DFT results

Formula; Space group; System; Functional; Result; measured
ZrMoS4; Cm, monoclinic; -; r²SCAN+rVV10; DOS near E_F (about ±0.2 eV) 0.540 states/eV per atom; -
HfV2C2Si; P3m1, trigonal; -; LAK; DOS near E_F (about ±0.2 eV) 0.547 states/eV per atom; -
CuS; P42/mmc; -; PBEsol+D3(BJ); "DOS near E_F (about ±0.2 eV) 0.389 states/eV per atom; avg. Fermi velocity v_F 6.303 10⁵ m/s"; -
InGaPBi; R3m, rhombohedral; -; PBE+D3(BJ); DOS near E_F (about ±0.2 eV) 0.054 states/eV per atom; -
LuGe2; Cmmm; +2% biaxial strain in the (100) plane; DFT-r2SCAN; "DOS near E_F (about ±0.2 eV) 0.392 states/eV per atom; strain energy 7.245 meV atom⁻¹; mean biaxial stress (tension positive) 2.604 GPa"; -
RuCo; P2/m; -; TPSS; "DOS near E_F (about ±0.2 eV) 1.446 states/eV per atom; near-E_F spin polarization -11.55 %; max. atomic spin moment m_s 1.262 μ_B"; -
SnAl2; Immm, orthorhombic; biaxial ε_∥ = -1.6%, (010) plane; PBE+SOC; "DOS near E_F (about ±0.2 eV) 0.449 states/eV per atom; avg. Fermi velocity v_F 13.92 10⁵ m/s"; -
TiTa2Si6; C222; -0.8% uniaxial strain along [100]; DFT-PBEsol; "DOS near E_F (about ±0.2 eV) 0.236 states/eV per atom; strain energy 1.160 meV atom⁻¹; uniaxial stress (tension positive) -3.061 GPa"; -
TiCuAs; P63/mmc, hexagonal; -; DFT-r2SCAN; DOS near E_F (about ±0.2 eV) 0.429 states/eV per atom; -
TiNbGe2; R-3m, rhombohedral; -; DFT-PBE; "DOS near E_F (about ±0.2 eV) 0.658 states/eV per atom; avg. Fermi velocity v_F 3.346 10⁵ m/s"; -
Pd; Fm-3m; -; DFT (LDA); "DOS near E_F (about ±0.2 eV) 2.062 states/eV per atom; avg. Fermi velocity v_F 3.033 10⁵ m/s; Voigt–Reuss–Hill shear modulus 57.35 GPa; Young's modulus (Voigt–Reuss–Hill average) 158.9 GPa; elastic tensor component C11 273.4 GPa; elastic tensor component C12 211.2 GPa"; shear modulus = 44.1 GPa (polycrystal, 293 K), Young's modulus = 113 GPa (fcc), C11 = 227.1 GPa (fcc, 298 K), C12 = 176 GPa (fcc, 298 K)
ZrMo3N4; P-3m1; -; r²SCAN+D3(BJ)-ATM; DOS near E_F (about ±0.2 eV) 0.372 states/eV per atom; -
MnFeNi; P3m1, trigonal; sheared by +1.8% between the [0001] and [1-100] axes; WC; "DOS near E_F (about ±0.2 eV) 1.281 states/eV per atom; avg. Fermi velocity v_F 2.788 10⁵ m/s"; -
NbSe2; -; nanosheet, +1.5% in-plane uniaxial strain perpendicular to the shortest lattice vector, other dimensions fixed; optB88-vdW; "DOS near E_F (about ±0.2 eV) 0.958 states/eV per atom; strain energy 2.258 meV atom⁻¹; σ_2D (uniaxial, tensile positive) 1.290 N/m"; -
GeNiSi; F-43m, cubic; biaxial ε_∥ = -1%, (001) plane; DFT-PBE; "DOS near E_F (about ±0.2 eV) 0.345 states/eV per atom; avg. Fermi velocity v_F 7.430 10⁵ m/s; strain energy 1.102 meV atom⁻¹; mean biaxial stress (tension positive) -1.349 GPa"; -
Sn2Si3CGe4; Imm2; -1% biaxial strain in the (001) plane; DFT-r2SCAN; "DOS near E_F (about ±0.2 eV) 0.094 states/eV per atom; strain energy 2.152 meV atom⁻¹; mean biaxial stress (tension positive) -1.545 GPa"; -